{"formula": "ZnSiN₂", "sg": "P2₁/c, monoclinic", "case": "at p = 5 GPa", "xc": "LAK", "remark": "doubtful: it includes the strain energy of another functional's geometry", "H − H(R3m) [meV per atom]": -263.8}
{"formula": "ZnS", "sg": "P6₃mc, hexagonal", "case": "optimized at 12 GPa from an initial P63mc cell", "xc": "PBEsol", "H − H(R3m) [meV per atom]": 0.29}